Simulation summary

compound & space group & functional & result \\
\hline
Mg2GaSbO6 & R3 & r2SCAN & pressure derivative of the band gap 49.7 meV/GPa; calculated band gap volume deformation potential -9.14 eV; calculated derivative of the smallest direct gap with respect to ln V -9.20 eV; bulk modulus of elasticity 184 GPa \\
Hg2HfCl5 & P-1 & r2SCAN+rVV10 & Re ε$_r$ at 633 nm wavelength 3.8; dielectric loss factor ε″ at 633 nm wavelength 0.35 \\
FeTiB$_3$ & No. 63 & r2SCAN & nearest-neighbour spacing d(B–B) 1.74 Å; d$_{NN}$(Fe–B) 2.12 Å; d$_{NN}$(Ti–B) 2.34 Å \\
Ga$_2$IrNi & No. 123 & r2SCAN & ε″ (interband, 3 eV) 12; ε″ (interband, 5 eV) 8.0 \\